DFT results

1. aqueous reaction Si(NHSiH3)2(OH)-NHSiH3 + F⁻ (Si–N cleavage, SiN_x cluster model), plus 3 explicit H2O, etchant conc. 1 M, proceeding associatively: ωB97M-V/SMD//B3LYP-D4 (remark: this method missed its lab check; the change with temperature is unreliable; ωB97M-V's Si-N barriers are far below those from measured etch rates) Gibbs energy of activation at 80 °C taken as the largest increase from the reactants or any preceding minimum 77.7 kJ mol⁻¹, decadic logarithm of the Eyring–Polanyi rate per bond in s⁻¹ at 80 °C with etchant at 1 mol dm⁻³ 1.4
2. Si-C bond breaking by HF in the water-solvated Si(CH3)2(OH)-CH3 cluster model of a low-permittivity organosilicate, 3 additional explicit water molecules, 1 M etchant, dissociative pathway: ωB97M-V/SMD//B3LYP-D4 (remark: this method missed its lab check; the change with temperature is unreliable) Gibbs energy of activation at 80 °C taken as the largest increase from the reactants or any preceding minimum 166.3 kJ mol⁻¹, decadic logarithm of the Eyring–Polanyi rate per bond in s⁻¹ at 80 °C with etchant at 1 mol dm⁻³ -11.7